Relaxed structures from a DFT study of the reaction OH* + H* → O* + H2(g) (elimination from an adsorbed fragment; the group's H leaves with the other site's H, and its O atom bonds to that site) at two bonded surface atoms (Al-OH and N-H) on otherwise clean AlN(10-10)

They can include metastable forms, forms that only their symmetry keeps from distorting, and reference structures, such as a clean host or a free molecule. Many lattices were held, and may come from another functional. Learned potentials proposed many of the starting structures, and made any amorphous part.

A slab (48 Al, 18 H, 48 N and 1 O atoms), relaxed in r2SCAN+rVV10 with the first 48 atoms held:
115
Lattice="12.4152 0 0 0 9.9456 0 0 0 22.5" pbc="T T F"
H 0 4.48 6
H 3.104 4.48 6
H 6.208 4.48 6
H 9.311 4.48 6
H 0 9.453 6
H 3.104 9.453 6
H 6.208 9.453 6
H 9.311 9.453 6
H 0 2.213 6.542
H 3.104 2.213 6.542
H 6.208 2.213 6.542
H 9.311 2.213 6.542
H 0 7.186 6.542
H 3.104 7.186 6.542
H 6.208 7.186 6.542
H 9.311 7.186 6.542
Al 0 0 7.501
Al 3.104 0 7.501
Al 6.208 0 7.501
Al 9.311 0 7.501
N 0 1.898 7.501
N 3.104 1.898 7.501
N 6.208 1.898 7.501
N 9.311 1.898 7.501
Al 0 4.973 7.501
Al 3.104 4.973 7.501
Al 6.208 4.973 7.501
Al 9.311 4.973 7.501
N 0 6.871 7.501
N 3.104 6.871 7.501
N 6.208 6.871 7.501
N 9.311 6.871 7.501
Al 1.552 2.486 8.397
Al 4.656 2.486 8.397
Al 7.76 2.486 8.397
Al 10.863 2.486 8.397
N 1.552 4.385 8.397
N 4.656 4.385 8.397
N 7.76 4.385 8.397
N 10.863 4.385 8.397
Al 1.552 7.459 8.397
Al 4.656 7.459 8.397
Al 7.76 7.459 8.397
Al 10.863 7.459 8.397
N 1.552 9.357 8.397
N 4.656 9.357 8.397
N 7.76 9.357 8.397
N 10.863 9.357 8.397
N 1.556 1.875 10.177
N 4.656 1.87 10.167
N 7.755 1.875 10.176
N 10.863 1.874 10.18
Al 1.543 4.941 10.193
Al 4.656 4.941 10.191
Al 7.769 4.941 10.193
Al 10.863 4.934 10.199
N 1.553 6.847 10.174
N 4.656 6.844 10.168
N 7.758 6.847 10.174
N 10.863 6.845 10.176
Al 1.543 9.916 10.194
Al 4.656 9.916 10.191
Al 7.768 9.916 10.193
Al 10.863 9.909 10.199
Al 0.003 7.449 11.047
Al 9.309 7.449 11.047
Al 0.006 2.476 11.051
Al 3.122 2.465 11.071
Al 6.19 2.465 11.07
Al 9.305 2.476 11.051
N 0 4.362 11.087
N 3.103 4.356 11.064
N 6.208 4.356 11.064
N 9.312 4.362 11.087
Al 3.117 7.447 11.059
Al 6.194 7.446 11.058
N 0 9.335 11.087
N 3.105 9.334 11.07
N 6.207 9.334 11.07
N 9.312 9.335 11.086
N 3.091 6.815 12.845
N 6.22 6.815 12.845
N 0.005 1.843 12.885
N 3.116 1.849 12.869
N 6.197 1.848 12.866
N 9.306 1.843 12.885
Al 3.051 4.939 12.913
Al 6.26 4.938 12.913
N 9.312 6.814 12.879
N 12.414 6.814 12.879
Al 3.064 9.915 12.925
Al 6.247 9.914 12.924
Al 9.313 4.913 12.96
Al 12.413 4.913 12.961
Al 0 9.89 12.959
Al 9.312 9.89 12.959
Al 1.573 2.57 13.534
Al 7.738 2.569 13.536
Al 10.863 2.578 13.526
N 4.655 4.309 13.529
Al 1.56 7.547 13.519
Al 7.751 7.547 13.519
Al 10.863 7.553 13.523
N 4.656 9.205 13.508
N 1.549 4.326 13.727
N 7.762 4.326 13.726
N 10.863 4.329 13.724
Al 4.656 7.385 13.744
N 1.551 9.3 13.724
N 7.761 9.3 13.724
N 10.863 9.304 13.722
Al 4.658 2.473 13.799
H 4.656 6.834 15.275
O 4.678 1.944 15.435
H 4.644 2.536 16.186

A slab (48 Al, 18 H, 48 N and 1 O atoms), relaxed in r2SCAN+rVV10 with the first 48 atoms held:
115
Lattice="12.4152 0 0 0 9.9456 0 0 0 22.5" pbc="T T F"
H 0 4.48 6
H 3.104 4.48 6
H 6.208 4.48 6
H 9.311 4.48 6
H 0 9.453 6
H 3.104 9.453 6
H 6.208 9.453 6
H 9.311 9.453 6
H 0 2.213 6.542
H 3.104 2.213 6.542
H 6.208 2.213 6.542
H 9.311 2.213 6.542
H 0 7.186 6.542
H 3.104 7.186 6.542
H 6.208 7.186 6.542
H 9.311 7.186 6.542
Al 0 0 7.501
Al 3.104 0 7.501
Al 6.208 0 7.501
Al 9.311 0 7.501
N 0 1.898 7.501
N 3.104 1.898 7.501
N 6.208 1.898 7.501
N 9.311 1.898 7.501
Al 0 4.973 7.501
Al 3.104 4.973 7.501
Al 6.208 4.973 7.501
Al 9.311 4.973 7.501
N 0 6.871 7.501
N 3.104 6.871 7.501
N 6.208 6.871 7.501
N 9.311 6.871 7.501
Al 1.552 2.486 8.397
Al 4.656 2.486 8.397
Al 7.76 2.486 8.397
Al 10.863 2.486 8.397
N 1.552 4.385 8.397
N 4.656 4.385 8.397
N 7.76 4.385 8.397
N 10.863 4.385 8.397
Al 1.552 7.459 8.397
Al 4.656 7.459 8.397
Al 7.76 7.459 8.397
Al 10.863 7.459 8.397
N 1.552 9.357 8.397
N 4.656 9.357 8.397
N 7.76 9.357 8.397
N 10.863 9.357 8.397
N 1.557 1.876 10.178
N 4.655 1.87 10.167
N 7.756 1.875 10.175
N 10.863 1.874 10.179
Al 1.542 4.941 10.193
Al 4.655 4.941 10.191
Al 7.769 4.941 10.193
Al 10.863 4.934 10.199
N 1.553 6.847 10.173
N 4.655 6.844 10.167
N 7.758 6.847 10.173
N 10.863 6.845 10.176
Al 1.543 9.916 10.194
Al 4.656 9.916 10.191
Al 7.768 9.916 10.194
Al 10.863 9.909 10.199
Al 0.002 7.448 11.047
Al 9.309 7.449 11.047
Al 0.004 2.476 11.05
Al 3.123 2.465 11.073
Al 6.191 2.465 11.068
Al 9.305 2.475 11.052
N 0 4.362 11.088
N 3.103 4.355 11.065
N 6.208 4.356 11.063
N 9.312 4.361 11.086
Al 3.117 7.447 11.059
Al 6.194 7.446 11.058
N 0 9.334 11.087
N 3.104 9.335 11.071
N 6.207 9.333 11.069
N 9.312 9.335 11.087
N 3.09 6.815 12.845
N 6.22 6.814 12.845
N 0.003 1.843 12.883
N 6.199 1.847 12.86
N 9.305 1.843 12.887
N 3.117 1.851 12.874
Al 3.051 4.939 12.912
Al 6.259 4.937 12.912
N 9.312 6.814 12.879
N 12.414 6.815 12.88
Al 3.065 9.916 12.925
Al 6.248 9.914 12.923
Al 9.312 4.912 12.96
Al 12.413 4.914 12.961
Al -0.001 9.89 12.959
Al 9.311 9.891 12.959
Al 1.569 2.572 13.528
Al 7.735 2.569 13.54
Al 10.862 2.578 13.526
N 4.654 4.308 13.527
Al 1.56 7.548 13.519
Al 7.75 7.545 13.519
Al 10.862 7.553 13.522
N 4.656 9.205 13.506
N 1.548 4.327 13.728
N 7.761 4.325 13.725
N 10.863 4.329 13.724
Al 4.655 7.384 13.745
N 1.551 9.301 13.727
N 7.761 9.298 13.723
N 10.863 9.305 13.722
Al 4.667 2.475 13.796
H 4.653 6.844 15.277
O 4.788 1.946 15.428
H 4.566 2.487 16.186

A slab (48 Al, 18 H, 48 N and 1 O atoms), relaxed in r2SCAN+rVV10 with the first 48 atoms held:
115
Lattice="12.4152 0 0 0 9.9456 0 0 0 22.5" pbc="T T F"
H 0 4.48 6
H 3.104 4.48 6
H 6.208 4.48 6
H 9.311 4.48 6
H 0 9.453 6
H 3.104 9.453 6
H 6.208 9.453 6
H 9.311 9.453 6
H 0 2.213 6.542
H 3.104 2.213 6.542
H 6.208 2.213 6.542
H 9.311 2.213 6.542
H 0 7.186 6.542
H 3.104 7.186 6.542
H 6.208 7.186 6.542
H 9.311 7.186 6.542
Al 0 0 7.501
Al 3.104 0 7.501
Al 6.208 0 7.501
Al 9.311 0 7.501
N 0 1.898 7.501
N 3.104 1.898 7.501
N 6.208 1.898 7.501
N 9.311 1.898 7.501
Al 0 4.973 7.501
Al 3.104 4.973 7.501
Al 6.208 4.973 7.501
Al 9.311 4.973 7.501
N 0 6.871 7.501
N 3.104 6.871 7.501
N 6.208 6.871 7.501
N 9.311 6.871 7.501
Al 1.552 2.486 8.397
Al 4.656 2.486 8.397
Al 7.76 2.486 8.397
Al 10.863 2.486 8.397
N 1.552 4.385 8.397
N 4.656 4.385 8.397
N 7.76 4.385 8.397
N 10.863 4.385 8.397
Al 1.552 7.459 8.397
Al 4.656 7.459 8.397
Al 7.76 7.459 8.397
Al 10.863 7.459 8.397
N 1.552 9.357 8.397
N 4.656 9.357 8.397
N 7.76 9.357 8.397
N 10.863 9.357 8.397
N 1.558 1.88 10.179
N 4.656 1.872 10.167
N 7.753 1.88 10.179
N 10.863 1.876 10.181
Al 1.551 4.93 10.193
Al 4.656 4.939 10.184
Al 7.76 4.93 10.193
Al 10.863 4.933 10.199
N 1.552 6.841 10.177
N 4.656 6.847 10.177
N 7.76 6.841 10.177
N 10.863 6.844 10.179
Al 1.55 9.916 10.193
Al 4.656 9.914 10.193
Al 7.761 9.916 10.193
Al 10.863 9.911 10.195
Al 0.006 2.478 11.049
Al 9.305 2.478 11.049
Al 0 7.452 11.044
Al 3.1 7.463 11.034
Al 6.212 7.463 11.034
Al 9.311 7.452 11.044
Al 3.123 2.464 11.069
Al 6.188 2.464 11.069
N 0.004 4.364 11.093
N 3.116 4.36 11.085
N 6.195 4.36 11.085
N 9.308 4.364 11.093
N 0 9.337 11.085
N 3.099 9.341 11.077
N 6.212 9.341 11.077
N 9.312 9.337 11.085
N 0.005 1.854 12.886
N 3.124 1.873 12.873
N 6.188 1.872 12.872
N 9.306 1.854 12.887
Al 3.061 4.921 12.899
Al 6.251 4.921 12.898
N 0.003 6.819 12.88
N 3.105 6.814 12.873
N 6.207 6.813 12.872
N 9.309 6.818 12.88
Al 3.1 9.924 12.949
Al 6.212 9.924 12.949
Al 0.001 4.918 12.966
Al 9.31 4.918 12.965
Al 0 9.898 12.956
Al 9.311 9.898 12.956
Al 1.573 2.577 13.532
Al 7.738 2.577 13.533
Al 10.863 2.59 13.523
Al 1.554 7.571 13.515
Al 4.656 7.598 13.465
Al 7.758 7.571 13.515
Al 10.863 7.563 13.517
N 1.56 4.337 13.737
N 4.656 4.342 13.71
N 7.751 4.337 13.737
N 10.863 4.341 13.734
N 1.554 9.318 13.715
N 4.656 9.327 13.675
N 7.758 9.317 13.715
N 10.863 9.312 13.722
Al 4.657 2.423 13.833
H 4.658 4.631 14.691
O 4.671 2.022 15.506
H 4.629 2.655 16.22

A slab (48 Al, 18 H, 48 N and 1 O atoms), relaxed in r2SCAN+rVV10 with the first 48 atoms held:
115
Lattice="12.4152 0 0 0 9.9456 0 0 0 22.5" pbc="T T F"
H 0 4.48 6
H 3.104 4.48 6
H 6.208 4.48 6
H 9.311 4.48 6
H 0 9.453 6
H 3.104 9.453 6
H 6.208 9.453 6
H 9.311 9.453 6
H 0 2.213 6.542
H 3.104 2.213 6.542
H 6.208 2.213 6.542
H 9.311 2.213 6.542
H 0 7.186 6.542
H 3.104 7.186 6.542
H 6.208 7.186 6.542
H 9.311 7.186 6.542
Al 0 0 7.501
Al 3.104 0 7.501
Al 6.208 0 7.501
Al 9.311 0 7.501
N 0 1.898 7.501
N 3.104 1.898 7.501
N 6.208 1.898 7.501
N 9.311 1.898 7.501
Al 0 4.973 7.501
Al 3.104 4.973 7.501
Al 6.208 4.973 7.501
Al 9.311 4.973 7.501
N 0 6.871 7.501
N 3.104 6.871 7.501
N 6.208 6.871 7.501
N 9.311 6.871 7.501
Al 1.552 2.486 8.397
Al 4.656 2.486 8.397
Al 7.76 2.486 8.397
Al 10.863 2.486 8.397
N 1.552 4.385 8.397
N 4.656 4.385 8.397
N 7.76 4.385 8.397
N 10.863 4.385 8.397
Al 1.552 7.459 8.397
Al 4.656 7.459 8.397
Al 7.76 7.459 8.397
Al 10.863 7.459 8.397
N 1.552 9.357 8.397
N 4.656 9.357 8.397
N 7.76 9.357 8.397
N 10.863 9.357 8.397
N 1.558 1.875 10.179
N 4.656 1.872 10.168
N 7.756 1.873 10.175
N 10.863 1.874 10.18
Al 1.547 4.94 10.189
Al 4.656 4.943 10.186
Al 7.766 4.94 10.189
Al 10.863 4.934 10.199
N 1.558 6.848 10.178
N 4.655 6.845 10.17
N 7.754 6.848 10.178
N 10.863 6.846 10.179
Al 1.547 9.912 10.19
Al 4.657 9.915 10.186
Al 7.765 9.911 10.19
Al 10.863 9.908 10.199
Al 0.004 2.477 11.048
Al 0.004 7.449 11.047
Al 9.307 7.449 11.048
Al 3.121 2.471 11.064
Al 6.195 2.471 11.059
Al 9.305 2.476 11.051
N 0.003 4.364 11.089
N 3.108 4.36 11.077
N 6.204 4.361 11.074
N 9.31 4.363 11.088
Al 3.12 7.446 11.064
Al 6.192 7.444 11.064
N 0.002 9.335 11.09
N 3.109 9.335 11.078
N 6.203 9.331 11.075
N 9.31 9.336 11.09
N 6.204 1.851 12.849
N 0.002 1.846 12.883
N 9.305 1.847 12.888
N 3.114 1.855 12.871
Al 6.279 4.95 12.894
Al 3.033 4.953 12.896
N 0.003 6.82 12.883
N 3.104 6.826 12.864
N 6.205 6.824 12.864
N 9.309 6.818 12.882
Al 3.04 9.924 12.901
Al 6.275 9.922 12.898
Al 9.314 4.917 12.962
Al 12.411 4.919 12.964
Al 9.315 9.892 12.964
Al 12.411 9.891 12.964
Al 1.565 2.579 13.523
Al 7.737 2.574 13.539
Al 10.861 2.585 13.526
N 4.654 4.284 13.52
Al 1.563 7.556 13.524
Al 7.748 7.552 13.524
Al 10.862 7.556 13.524
N 4.657 9.243 13.517
N 1.55 4.333 13.734
N 7.761 4.331 13.729
N 10.863 4.335 13.727
N 1.551 9.309 13.732
N 7.762 9.304 13.727
N 10.864 9.306 13.729
Al 4.671 2.427 13.785
Al 4.656 7.39 13.806
H 4.651 6.949 15.343
O 4.853 1.89 15.403
H 4.509 2.298 16.195

A slab (48 Al, 18 H, 48 N and 1 O atoms), relaxed in r2SCAN+rVV10 with the first 48 atoms held:
115
Lattice="12.4152 0 0 0 9.9456 0 0 0 22.5" pbc="T T F"
H 0 4.48 6
H 3.104 4.48 6
H 6.208 4.48 6
H 9.311 4.48 6
H 0 9.453 6
H 3.104 9.453 6
H 6.208 9.453 6
H 9.311 9.453 6
H 0 2.213 6.542
H 3.104 2.213 6.542
H 6.208 2.213 6.542
H 9.311 2.213 6.542
H 0 7.186 6.542
H 3.104 7.186 6.542
H 6.208 7.186 6.542
H 9.311 7.186 6.542
Al 0 0 7.501
Al 3.104 0 7.501
Al 6.208 0 7.501
Al 9.311 0 7.501
N 0 1.898 7.501
N 3.104 1.898 7.501
N 6.208 1.898 7.501
N 9.311 1.898 7.501
Al 0 4.973 7.501
Al 3.104 4.973 7.501
Al 6.208 4.973 7.501
Al 9.311 4.973 7.501
N 0 6.871 7.501
N 3.104 6.871 7.501
N 6.208 6.871 7.501
N 9.311 6.871 7.501
Al 1.552 2.486 8.397
Al 4.656 2.486 8.397
Al 7.76 2.486 8.397
Al 10.863 2.486 8.397
N 1.552 4.385 8.397
N 4.656 4.385 8.397
N 7.76 4.385 8.397
N 10.863 4.385 8.397
Al 1.552 7.459 8.397
Al 4.656 7.459 8.397
Al 7.76 7.459 8.397
Al 10.863 7.459 8.397
N 1.552 9.357 8.397
N 4.656 9.357 8.397
N 7.76 9.357 8.397
N 10.863 9.357 8.397
N 1.558 1.875 10.179
N 4.656 1.872 10.168
N 7.755 1.874 10.176
N 10.862 1.874 10.181
Al 1.546 4.94 10.189
Al 4.656 4.943 10.186
Al 7.765 4.94 10.189
Al 10.863 4.934 10.199
N 1.557 6.848 10.178
N 4.655 6.845 10.169
N 7.755 6.848 10.177
N 10.863 6.846 10.179
Al 1.546 9.912 10.19
Al 4.656 9.916 10.186
Al 7.766 9.911 10.19
Al 10.863 9.908 10.199
Al 0.004 2.477 11.048
Al 0.004 7.449 11.048
Al 9.307 7.449 11.048
Al 3.121 2.471 11.064
Al 6.195 2.471 11.06
Al 9.305 2.476 11.052
N 0.003 4.364 11.09
N 3.107 4.361 11.076
N 6.204 4.361 11.073
N 9.31 4.363 11.088
Al 3.119 7.446 11.063
Al 6.192 7.444 11.063
N 0.002 9.336 11.09
N 3.108 9.334 11.077
N 6.203 9.332 11.075
N 9.31 9.336 11.09
N 0.002 1.847 12.883
N 9.304 1.847 12.889
N 3.114 1.855 12.87
N 6.204 1.851 12.853
Al 3.032 4.953 12.895
Al 6.278 4.951 12.893
N 0.003 6.82 12.884
N 3.103 6.826 12.863
N 6.206 6.824 12.862
N 9.309 6.818 12.882
Al 3.04 9.924 12.9
Al 6.274 9.922 12.898
Al 9.314 4.917 12.963
Al 12.411 4.919 12.964
Al 9.315 9.892 12.964
Al 12.411 9.892 12.963
Al 1.566 2.579 13.523
Al 7.737 2.575 13.541
Al 10.861 2.585 13.526
N 4.654 4.286 13.516
Al 1.563 7.557 13.524
Al 7.748 7.552 13.524
Al 10.862 7.557 13.525
N 4.656 9.243 13.512
N 1.55 4.332 13.734
N 7.76 4.332 13.729
N 10.863 4.335 13.728
N 1.551 9.31 13.732
N 7.761 9.304 13.727
N 10.864 9.307 13.729
Al 4.669 2.43 13.785
Al 4.656 7.391 13.803
H 4.651 6.957 15.341
O 4.829 1.909 15.411
H 4.479 2.34 16.189

A slab (48 Al, 18 H, 48 N and 1 O atoms), relaxed in r2SCAN+rVV10 with the first 48 atoms held:
115
Lattice="12.4152 0 0 0 9.9456 0 0 0 22.5" pbc="T T F"
H 0 4.48 6
H 3.104 4.48 6
H 6.208 4.48 6
H 9.311 4.48 6
H 0 9.453 6
H 3.104 9.453 6
H 6.208 9.453 6
H 9.311 9.453 6
H 0 2.213 6.542
H 3.104 2.213 6.542
H 6.208 2.213 6.542
H 9.311 2.213 6.542
H 0 7.186 6.542
H 3.104 7.186 6.542
H 6.208 7.186 6.542
H 9.311 7.186 6.542
Al 0 0 7.501
Al 3.104 0 7.501
Al 6.208 0 7.501
Al 9.311 0 7.501
N 0 1.898 7.501
N 3.104 1.898 7.501
N 6.208 1.898 7.501
N 9.311 1.898 7.501
Al 0 4.973 7.501
Al 3.104 4.973 7.501
Al 6.208 4.973 7.501
Al 9.311 4.973 7.501
N 0 6.871 7.501
N 3.104 6.871 7.501
N 6.208 6.871 7.501
N 9.311 6.871 7.501
Al 1.552 2.486 8.397
Al 4.656 2.486 8.397
Al 7.76 2.486 8.397
Al 10.863 2.486 8.397
N 1.552 4.385 8.397
N 4.656 4.385 8.397
N 7.76 4.385 8.397
N 10.863 4.385 8.397
Al 1.552 7.459 8.397
Al 4.656 7.459 8.397
Al 7.76 7.459 8.397
Al 10.863 7.459 8.397
N 1.552 9.357 8.397
N 4.656 9.357 8.397
N 7.76 9.357 8.397
N 10.863 9.357 8.397
N 1.548 1.875 10.172
N 4.658 1.877 10.176
N 7.761 1.877 10.175
N 10.862 1.873 10.176
Al 1.547 4.945 10.187
Al 7.762 4.943 10.195
Al 10.865 4.936 10.203
Al 4.659 4.951 10.185
N 1.559 6.846 10.179
N 4.657 6.845 10.17
N 7.751 6.846 10.182
N 10.864 6.843 10.182
Al 1.55 9.906 10.19
Al 4.658 9.906 10.193
Al 7.76 9.906 10.192
Al 10.863 9.904 10.195
Al 3.103 2.471 11.034
Al 6.209 2.475 11.046
Al 9.311 2.477 11.043
Al 12.412 2.477 11.038
Al 0.006 7.447 11.049
Al 9.305 7.448 11.049
N 0.01 4.363 11.104
N 3.109 4.363 11.08
N 6.198 4.367 11.099
N 9.31 4.363 11.097
Al 3.124 7.461 11.065
Al 6.187 7.457 11.076
N -0.001 9.333 11.084
N 3.1 9.339 11.064
N 6.211 9.338 11.07
N 9.312 9.334 11.084
N 3.068 1.826 12.839
N 6.239 1.83 12.858
N 9.316 1.846 12.874
N 12.407 1.847 12.868
Al 3.028 4.98 12.875
Al 6.288 4.977 12.919
N 0.007 6.813 12.894
N 3.116 6.845 12.87
N 6.191 6.845 12.887
N 9.311 6.815 12.89
Al 3.101 9.863 12.925
Al 6.212 9.865 12.934
Al 0.007 4.918 12.984
Al 9.319 4.919 12.974
Al -0.001 9.889 12.951
Al 9.311 9.888 12.954
Al 4.648 2.35 13.549
Al 1.545 2.566 13.497
Al 7.766 2.576 13.519
Al 10.862 2.581 13.52
N 4.648 4.229 13.528
Al 1.568 7.569 13.521
Al 7.747 7.562 13.529
Al 10.865 7.562 13.524
N 7.761 4.327 13.747
N 10.871 4.329 13.743
N 1.548 9.318 13.72
N 7.765 9.312 13.723
N 10.865 9.312 13.722
N 4.654 9.378 13.701
N 1.583 4.318 13.764
Al 4.651 7.548 13.859
O 4.627 3.621 14.968
H 3.789 3.941 15.349
H 4.613 6.824 15.299

A slab (48 Al, 18 H, 48 N and 1 O atoms), relaxed in r2SCAN+rVV10 with the first 48 atoms held:
115
Lattice="12.4152 0 0 0 9.9456 0 0 0 22.5" pbc="T T F"
H 0 4.48 6
H 3.104 4.48 6
H 6.208 4.48 6
H 9.311 4.48 6
H 0 9.453 6
H 3.104 9.453 6
H 6.208 9.453 6
H 9.311 9.453 6
H 0 2.213 6.542
H 3.104 2.213 6.542
H 6.208 2.213 6.542
H 9.311 2.213 6.542
H 0 7.186 6.542
H 3.104 7.186 6.542
H 6.208 7.186 6.542
H 9.311 7.186 6.542
Al 0 0 7.501
Al 3.104 0 7.501
Al 6.208 0 7.501
Al 9.311 0 7.501
N 0 1.898 7.501
N 3.104 1.898 7.501
N 6.208 1.898 7.501
N 9.311 1.898 7.501
Al 0 4.973 7.501
Al 3.104 4.973 7.501
Al 6.208 4.973 7.501
Al 9.311 4.973 7.501
N 0 6.871 7.501
N 3.104 6.871 7.501
N 6.208 6.871 7.501
N 9.311 6.871 7.501
Al 1.552 2.486 8.397
Al 4.656 2.486 8.397
Al 7.76 2.486 8.397
Al 10.863 2.486 8.397
N 1.552 4.385 8.397
N 4.656 4.385 8.397
N 7.76 4.385 8.397
N 10.863 4.385 8.397
Al 1.552 7.459 8.397
Al 4.656 7.459 8.397
Al 7.76 7.459 8.397
Al 10.863 7.459 8.397
N 1.552 9.357 8.397
N 4.656 9.357 8.397
N 7.76 9.357 8.397
N 10.863 9.357 8.397
N 1.555 1.876 10.178
N 4.656 1.874 10.174
N 7.756 1.876 10.178
N 10.863 1.874 10.18
Al 1.549 4.935 10.192
Al 4.656 4.939 10.189
Al 7.762 4.935 10.192
Al 10.863 4.933 10.197
N 1.553 6.844 10.177
N 4.656 6.845 10.175
N 7.758 6.844 10.177
N 10.863 6.844 10.176
Al 1.552 9.911 10.195
Al 4.656 9.911 10.194
Al 7.76 9.911 10.194
Al 10.863 9.909 10.197
Al 0.004 2.476 11.049
Al 9.308 2.476 11.049
Al 0 7.451 11.042
Al 3.106 7.455 11.043
Al 6.205 7.455 11.043
Al 9.311 7.451 11.042
Al 3.112 2.472 11.058
Al 6.2 2.472 11.058
N 0.001 4.362 11.087
N 3.109 4.365 11.086
N 6.203 4.365 11.086
N 9.31 4.362 11.087
N 0.001 9.336 11.086
N 3.103 9.335 11.08
N 6.208 9.335 11.08
N 9.311 9.336 11.086
N 0.004 1.848 12.885
N 3.099 1.84 12.868
N 6.212 1.84 12.868
N 9.307 1.848 12.885
Al 3.044 4.93 12.917
Al 6.268 4.93 12.917
N -0.001 6.816 12.875
N 3.105 6.823 12.873
N 6.206 6.823 12.873
N 9.312 6.816 12.875
Al 3.1 9.889 12.946
Al 6.212 9.889 12.946
Al 9.317 4.916 12.958
Al 12.41 4.916 12.958
Al 0.001 9.893 12.959
Al 9.311 9.893 12.959
Al 1.563 2.58 13.537
Al 7.748 2.58 13.537
Al 10.863 2.584 13.524
Al 1.549 7.562 13.514
Al 7.762 7.562 13.514
Al 10.863 7.56 13.517
Al 4.656 2.453 13.645
N 4.656 4.337 13.628
Al 4.656 7.556 13.562
N 1.544 4.334 13.731
N 7.767 4.334 13.731
N 10.863 4.335 13.728
N 1.552 9.308 13.725
N 4.656 9.32 13.716
N 7.759 9.308 13.725
N 10.863 9.309 13.724
O 4.656 3.581 14.98
H 4.655 6.233 15.305
H 4.656 6.945 15.585

A slab (48 Al, 16 H, 48 N and 1 O atoms), relaxed in r2SCAN+rVV10 with the first 48 atoms held:
113
Lattice="12.4152 0 0 0 9.9456 0 0 0 22.5" pbc="T T F"
H 0 4.48 6
H 3.104 4.48 6
H 6.208 4.48 6
H 9.311 4.48 6
H 0 9.453 6
H 3.104 9.453 6
H 6.208 9.453 6
H 9.311 9.453 6
H 0 2.213 6.542
H 3.104 2.213 6.542
H 6.208 2.213 6.542
H 9.311 2.213 6.542
H 0 7.186 6.542
H 3.104 7.186 6.542
H 6.208 7.186 6.542
H 9.311 7.186 6.542
Al 0 0 7.501
Al 3.104 0 7.501
Al 6.208 0 7.501
Al 9.311 0 7.501
N 0 1.898 7.501
N 3.104 1.898 7.501
N 6.208 1.898 7.501
N 9.311 1.898 7.501
Al 0 4.973 7.501
Al 3.104 4.973 7.501
Al 6.208 4.973 7.501
Al 9.311 4.973 7.501
N 0 6.871 7.501
N 3.104 6.871 7.501
N 6.208 6.871 7.501
N 9.311 6.871 7.501
Al 1.552 2.486 8.397
Al 4.656 2.486 8.397
Al 7.76 2.486 8.397
Al 10.863 2.486 8.397
N 1.552 4.385 8.397
N 4.656 4.385 8.397
N 7.76 4.385 8.397
N 10.863 4.385 8.397
Al 1.552 7.459 8.397
Al 4.656 7.459 8.397
Al 7.76 7.459 8.397
Al 10.863 7.459 8.397
N 1.552 9.357 8.397
N 4.656 9.357 8.397
N 7.76 9.357 8.397
N 10.863 9.357 8.397
N 1.555 1.876 10.177
N 4.656 1.874 10.175
N 7.756 1.876 10.177
N 10.863 1.873 10.18
Al 1.55 4.933 10.193
Al 4.656 4.937 10.191
Al 7.762 4.933 10.193
Al 10.863 4.933 10.197
N 1.551 6.843 10.176
N 4.656 6.844 10.176
N 7.76 6.842 10.176
N 10.863 6.844 10.177
Al 1.551 9.912 10.194
Al 4.656 9.911 10.193
Al 7.761 9.912 10.194
Al 10.863 9.909 10.196
Al 0.003 2.476 11.05
Al -0.001 7.452 11.044
Al 3.102 7.453 11.038
Al 6.209 7.452 11.038
Al 9.312 7.451 11.044
Al 3.111 2.474 11.058
Al 6.2 2.474 11.058
Al 9.308 2.476 11.05
N 0.001 4.361 11.086
N 3.109 4.367 11.089
N 6.203 4.367 11.089
N 9.31 4.361 11.086
N 0 9.336 11.085
N 3.102 9.332 11.078
N 6.209 9.332 11.078
N 9.311 9.336 11.085
N 0.003 1.847 12.886
N 3.095 1.838 12.863
N 6.217 1.838 12.863
N 9.308 1.847 12.886
Al 3.049 4.925 12.929
Al 6.262 4.924 12.929
N 0 6.815 12.876
N 3.104 6.82 12.877
N 6.207 6.82 12.877
N 9.312 6.814 12.876
Al 3.091 9.893 12.941
Al 6.221 9.893 12.941
Al 9.316 4.914 12.957
Al 12.41 4.915 12.957
Al 9.312 9.893 12.957
Al 12.414 9.893 12.957
Al 1.562 2.578 13.539
Al 7.749 2.578 13.539
Al 10.863 2.584 13.526
Al 1.548 7.56 13.522
Al 4.656 7.581 13.507
Al 7.764 7.559 13.521
Al 10.863 7.557 13.52
Al 4.656 2.44 13.641
N 4.656 4.32 13.63
N 1.543 4.332 13.731
N 7.769 4.332 13.731
N 10.863 4.334 13.726
N 1.549 9.306 13.723
N 4.656 9.332 13.707
N 7.762 9.306 13.722
N 10.863 9.306 13.722
O 4.656 3.557 14.978
